According to r²SCAN, Sc4In2AsTe (#65) has a bulk elastic modulus of 64 GPa.
According to MACE-MPA-0 (machine-learned potential), Ca2NiPtGa (#44) has a minimum optical phonon frequency ω_min at the Γ point (imaginary modes negative) of 88.77 cm-1.
At the HSE06 level, BaAl2O4 (#182) (remark: doubtful: the result may have an error that comes from the set-up or the analysis; without LO-TO splitting) shows a highest phonon wavenumber at q = 0 (without LO–TO splitting) of 974 cm-1.
At the HSE06 level, Mn2N (P63/mmc) shows a density of states within about 0.2 eV of the Fermi energy of 0.468 states/eV per atom.
At the GGA-PBEsol level, ScRuGa (#63) shows a formation energy of -0.56 eV per atom.
According to r²SCAN, ZrRu6Si4 (#187) has a minimum optical phonon frequency ω_min at the Γ point (imaginary modes negative) of 91.82 cm-1.
According to PET-OMat-S (machine-learned potential), NaCd2GaSe4 (#82) has a GH of 12.89 GPa, an isotropic Young's modulus in the Voigt–Reuss–Hill (VRH) scheme of 34.75 GPa, an elastic modulus C11 of 48.02 GPa, an elastic modulus C12 of 32.15 GPa, an elastic modulus C13 of 32.12 GPa and an elastic modulus C33 of 53.38 GPa.
At the HSE12+SOC level, Cu2CdGeS2Se2 (#42) shows a theoretical minimum direct band gap of 1.523 eV.
According to GGA-PBEsol, Au2CdSiSe2STe (Cm) has a transverse acoustic velocity vT in polycrystalline form of 1.399 km/s and a θD from elastic constants of 160.8 K.
At the r²SCAN level, Mn2FeNi (#25) shows a density of states within about 0.2 eV of the Fermi energy of 1.058 states/eV per atom and a mean magnitude of the group velocity on the Fermi surface of 2.298 10⁵ m/s.
According to HSE12s, ZrIr2Zn (#123) has a theoretical E_gap of 0.00 eV.
At the r²SCAN level, trigonal BaSi2 (#164) ((10-10) biaxial strain, ε = -0.75%) shows a minimum optical phonon frequency ω_min at the Γ point (imaginary modes negative) of 140.6 cm-1.
According to GGA-PBEsol, Cd3HgSTe3 (R3m) has an elastic modulus C44 of 12.51 GPa, a Poisson's ratio (Voigt–Reuss–Hill average) of 0.355, a longitudinal sound velocity vl (polycrystalline) of 3.187 km/s, a transverse acoustic velocity vT in polycrystalline form of 1.512 km/s and a θD from elastic constants of 159.9 K.
According to SCAN, cotunnite-type MgH2 (remark: doubtful: it includes the strain energy of another functional's geometry) has an energy difference ΔE vs. the rutile-type polymorph of 92.17 meV/atom.
At the SevenNet-0 (machine-learned potential) level, YPtP2 (I-4m2) shows a GH of 23.51 GPa, an isotropic Young's modulus in the Voigt–Reuss–Hill (VRH) scheme of 66.18 GPa, an elastic modulus C11 of 158.8 GPa, an elastic modulus C12 of 79.60 GPa, an elastic modulus C13 of 109.3 GPa and an elastic modulus C33 of 176.9 GPa.
At the LDA level, Tl3NbO4 (#44) shows an average volume per atom of 19.3 Å³/atom.
According to LDA, Cd6SeS5 (P-62m) has a GH of 19.04 GPa, an isotropic Young's modulus in the Voigt–Reuss–Hill (VRH) scheme of 53.54 GPa, an elastic modulus C11 of 120.8 GPa, an elastic modulus C12 of 79.06 GPa and an elastic modulus C13 of 72.90 GPa.
At the GGA-PBEsol level, Ga2Al3As4Bi (#160) shows a bulk elastic modulus of 62 GPa.
At the r²SCAN level, CaMg2La (#225) shows a theoretical E_gap of 0.00 eV.
According to GGA-PBEsol, VCo (#221) has an average volume per atom of 11.7 Å³/atom.
At the HSE06 level, MoCo2 (#63) (P = 20 GPa) (remark: without LO-TO splitting) shows a highest phonon wavenumber at q = 0 (without LO–TO splitting) of 338 cm-1.
At the PET-OMat-S (machine-learned potential) level, WAg2 (Immm) shows a formation energy of 0.79 eV per atom.
According to r²SCAN, ScPtNiGa (#187) has a formation energy of -0.85 eV per atom.
According to SevenNet-0 (machine-learned potential), PdCo2Sn4 (#166) has a formation energy of -0.19 eV per atom.